Compound; Space group; System; Functional; Remark; Result
SrTbAl4; Imm2; -; r²SCAN; -; "crystallographic density D_x 4.27 g/cc; E_compound − E_competing phases 92 meV atom⁻¹; density of states at the Fermi level 0.41 per eV per atom"
La3Ni3In3H; P3, #143; spin polarization neglected; r²SCAN; -; formation energy per atom -0.50 eV atom⁻¹
Ga2Al2SeS5; P2/m; -; G0W0@r²SCAN; -; one-shot GW band gap 2.98 eV
RbGeBr3; P21/m, #11; -; r²SCAN+rVV10; -; formation energy per atom -1.19 eV atom⁻¹
KErBr4; P2/c, #13; -; HSE06; 4f levels left out; computed bandgap 5.58 eV
Cu on Cu(100), at 355 K and 0.3 ML/s; -; -; PBE hop and exchange barriers with kinetic Monte Carlo; -; fraction exchanged into the seed 0.0 %
HfIr3B4; P63/m, #176; -; PBEsol; -; "crystallographic density D_x 15.42 g/cc; density of states at the Fermi level 0.32 per eV per atom"
LaRh3B2; C2/m, #12; (10-1) slab; r²SCAN; -; surface formation energy 1.43 J/m2
Ga-doped Si (10^19.55 cm⁻³) grown at 1200 °C; -; -; r²SCAN; -; "base-10 logarithm of the hole concentration per cm³ 19.55; dopant supersaturation -0.451 eV"
NV⁻ in diamond at (−1, −1, 0)% strain, 3% ¹³C; -; -; PBE (216 sites) and PyCCE; -; "isotropic hyperfine coupling of ¹³C at C1 124 MHz; nuclear memories per centre 1.04; Ramsey dephasing time 0.500 µs"
SrPd3; Pm-3m, #221; (211) slab; r²SCAN; -; surface formation energy 0.85 J/m2
Hf2TcPd; Fm-3m, #225; -; r²SCAN+rVV10; -; "crystallographic density D_x 13.42 g/cc; energy of cohesion 6.75 eV atom⁻¹; density of states at the Fermi level 0.70 per eV per atom"
Ge(111) with mixed F/I/OLi termination (1/3 ML each) under −2% strain; -; -; LDA; counted from the hydrogen-terminated face; induced surface stress -0.434 N/m
BiIrWO6; P21/c; -; r²SCAN; -; formation energy per atom -1.60 eV atom⁻¹
SrAl2S4; I-4, #82; -; r²SCAN; -; net magnetic moment μ 0.00 μ_B/atom
Ti3InN; Pm-3m, #221; -; r²SCAN+rVV10; -; net magnetic moment μ 0.00 μ_B/atom